Al1 Ge1 La1 O5 (C2/c), F<sub>O</sub> (3-fold site), 1 in every 20 substituted
functional: SevenNet-0 (machine-learned potential)
substitution energy: -0.47 eV

Ta$_3$NbV$_2$C$_6$ (P3m1), tungsten atom occupying a vanadium lattice site (site 2 of 2), substitution level 1/8
functional: DFT (r2SCAN)
substitution energy: 1.14 eV

In$_3$Ga$_3$P$_2$Sb$_4$ (Cm), cadmium atom occupying an indium lattice site (site 1 of 3), substitution level 1/9
functional: DFT (r2SCAN)
substitution energy: 0.50 eV

Ga$_6$AlP$_6$As (R3m), silicon atom occupying a gallium lattice site (site 3 of 6), substitution level 1/18
functional: PBEsol+D3
remark: doubtful: it includes the strain energy of another functional's geometry
substitution energy: 1.30 eV

cinnabar-type CdTe, scandium atom occupying a cadmium lattice site, substitution level 1/12
functional: DFT (r2SCAN)
remark: doubtful
substitution energy: -0.83 eV

Fr2BeSe2 (Ibam), Al substituting for Be, 1 in 6
functional: DFT (r2SCAN)
substitution energy: 0.98 eV

Ni3AgCu2Sn2 (P-4m2), Zn substituting for Ag, 1 in 4
functional: SCAN+rVV10
remark: doubtful: it includes the strain energy of another functional's geometry
substitution energy: -0.36 eV

NiCuSn$_2$ (P$\bar{3}$m1), indium atom occupying a tin lattice site, substitution level 1/18
functional: r²SCAN+SOC
remark: doubtful: it includes the strain energy of another functional's geometry
substitution energy: 0.07 eV

MgZrAu$_6$ (C2/m), hafnium atom occupying a zirconium lattice site, substitution level 1/4
functional: DFT (r2SCAN)
substitution energy: 0.14 eV

Hf$_2$Zr$_3$CrN$_6$ (P$\bar{3}$m1), vanadium atom occupying a hafnium lattice site, substitution level 1/6
functional: hybrid DFT (HSE06)
remark: doubtful
substitution energy: 0.34 eV

TlAu$_3$O$_6$ (C2/m), lead atom occupying a gold lattice site (site 2 of 2), substitution level 1/9
functional: rVV10
substitution energy: -1.15 eV

Hf$_3$Cu$_4$Si$_4$ (C2/m), arsenic atom occupying a silicon lattice site (3-fold site), substitution level 1/12
functional: r²SCAN+D3(BJ)+SOC
remark: doubtful: it includes the strain energy of another functional's geometry
substitution energy: 0.41 eV

Cs$_2$PtP$_2$ (C2/c), arsenic atom occupying a phosphorus lattice site, substitution level 1/12
functional: MACE-MPA-0 (machine-learned potential)
substitution energy: 0.00 eV

Al$_4$Zr$_2$C$_5$ (R$\bar{3}$m), gold atom occupying a zirconium lattice site, substitution level 1/8
functional: r²SCAN+SOC
substitution energy: 7.09 eV

K$_3$GeSe$_3$ (C2/m), lead atom occupying a germanium lattice site, substitution level 1/4
functional: TM
remark: doubtful: it includes the strain energy of another functional's geometry
substitution energy: 1.04 eV

Cd$_3$Zn$_5$Te$_8$ (P1), chlorine atom occupying a tellurium lattice site (site 7 of 8), substitution level 1/16
functional: hybrid DFT (HSE06)
remark: doubtful: it includes the strain energy of another functional's geometry
substitution energy: 0.86 eV

ZrTaS2Te2 (P3m1), Nb substituting for Ta, 1 in 4
functional: HSE06+D3(BJ)
substitution energy: -0.16 eV

NaBaIrH6 (F-43m), Ru substituting for Ir, 1 in 4
functional: DFT (r2SCAN)
substitution energy: 2.75 eV

Zr$_2$Ti$_3$Si$_4$ (P2$_1$/c), indium atom occupying a silicon lattice site (next to 1 Si, 5 Ti and 3 Zr), substitution level 1/16
functional: DFT (r2SCAN)
substitution energy: 2.40 eV

W$_3$Mo$_3$Al$_2$ (Pmm2), indium atom occupying an aluminum lattice site (site 1 of 2), substitution level 1/8
functional: r²SCAN+SOC
substitution energy: 1.77 eV

CoAl$_{11}$ (P$\bar{3}$m1), gallium atom occupying a cobalt lattice site, substitution level 1/4
functional: DFT (r2SCAN)
remark: doubtful
substitution energy: 1.02 eV

BaYAgTe$_3$ (Cmcm), arsenic atom occupying a tellurium lattice site (3-fold site), substitution level 1/18
functional: hybrid DFT (HSE06)
remark: doubtful
substitution energy: 2.03 eV

In4Ga2P5As (Cm), Se substituting for P (site 2 of 5), 1 in 15
functional: DFT (PBEsol)
remark: doubtful
substitution energy: 0.29 eV

SbS2, Se substituting for S (next to 1 Sb) in a sheet, 1 in 20
functional: DFT (LDA)
remark: doubtful: it includes the strain energy of another functional's geometry
substitution energy: 0.80 eV